Simulation summary

## Tc8Rh in I4/mmm, (100) surface
r2SCAN results
specific surface energy: 2.7 J/m²

## ZnSn2 in I4/mcm
r2SCAN+rVV10 results
mass per unit volume: 7.35 g/cm³
signed distance to the hull of all other phases (positive above): 151 meV per atom
E_coh: 2.69 eV per atom
total DOS at the Fermi energy: 0.37 per eV per atom

## Cd2 Rh1 Th1 in No. 225
Meep, on r2SCAN results
wire-grid PER at 193 nm: 20.8 dB
wire-grid polarizer transmittance at 193 nm: 28 %

## O5 S1 Sn1 in No. 15
HSE06, of the electrons alone, at long wavelengths results
Δn: 0.062
refraction index: 1.660

## Cu1 K1 Te2 Zn1 in No. 119
HSE06 results
computed E_g^dir: 2.04 eV
computed electronic band gap E_g with SOC included: 1.73 eV

## Na3 O4 V1 in No. 31
r2SCANh, of the electrons alone, at long wavelengths results
Δn: 0.021
refraction index: 1.578

## Hg3BeTe4 in P-43m
strained cells' stresses (r2SCAN+rVV10) results
AMSET input longitudinal modulus: 70 GPa

## Mg1 Sn2 Sr1 Zn1 in No. 129, (1 0 1)-oriented surface
r2SCAN results
work function φ: 3.0 eV

## Ni1 O4 S1 in No. 62, temperature: 300
r2SCAN+U results
four-phonon contribution to the total scattering rate of heat-carrying phonons at 300 K (BTE, r2SCAN+U): 12.5 %
thermal-conductivity-weighted median phonon mean free path Λ_50 at 300 K (Boltzmann transport, r2SCAN with Hubbard U): 15.5 nm

## orthorhombic perovskite NaTaO3 in No. 62
r2SCAN results
B_0: 134 GPa

## O4 Pd2 Th1 in No. 88
r2SCAN results
B_0: 190 GPa

## LiMgZr in P4/nmm
r2SCAN results
formation energy: 0.0 eV per atom